DFT results

| Crystal | System | Method | Remark | Result |
|---|---|---|---|---|
| the gas-phase insertion InF3 + SiF2 → In(SiF3)F2 | - | PBE0-D3(BJ)//ωB97X-D3(BJ) | - | reaction enthalpy ΔH<sub>r</sub> (298 K) -289.5 kJ mol⁻¹ |
| gas-phase ligand exchange Cu(acac)2 + SiH<sub>2</sub>I<sub>2</sub> → Cu(acac)I + SiH<sub>2</sub>IOC(CH<sub>3</sub>)(CHC(CH<sub>3</sub>)(O)) | acac: acetylacetonate | PW6B95-D3(BJ)//ωB97X-D3(BJ) | not checked against measurements | reaction enthalpy ΔH<sub>r</sub> (298 K) -11.4 kJ mol⁻¹ |
| gas-phase abstraction Pt(MeCp)(CH3)3 + F → Pt(cyclo[C(CH2)CHCHCHCH])(CH3)3 + HF | - | PW6B95-D3(BJ)//ωB97X-D3(BJ) | the same calculation in ωB97M-V missed its lab check on transition metals' reaction enthalpies | reaction enthalpy ΔH<sub>r</sub> (298 K) -181.3 kJ mol⁻¹ |
| gas-phase protolysis Si(CH3)3(N(CH3)2) + CH3SH → Si(CH3)2(N(CH3)2)(SCH3) + CH4 | - | ωB97M-V//ωB97X-D3(BJ) | - | reaction enthalpy ΔH<sub>r</sub> (298 K) -71.6 kJ mol⁻¹; free enthalpy of reaction Δ<sub>r</sub>G at 100 °C and 1 bar -61.4 kJ mol⁻¹; free enthalpy of reaction Δ<sub>r</sub>G at 200 °C and 1 bar -58.1 kJ mol⁻¹; free enthalpy of reaction Δ<sub>r</sub>G at 300 °C and 1 bar -54.7 kJ mol⁻¹; free enthalpy of reaction Δ<sub>r</sub>G at 400 °C and 1 bar -51.1 kJ mol⁻¹ |